monoclinic Al7BN8 in Cm, In substituting for Al (In_{Al}), atomically ordered alloy, substitution at the 4b Wyckoff site, 4 neighbouring N atoms, average site–N distance 1.90 Å | r2SCAN with HSE06 band edges (remark: the host's gap may be too narrow) | (0/2+) level relative to the valence band maximum: 0.34 eV | (0/2+) level's depth below the conduction band minimum: 4.75 eV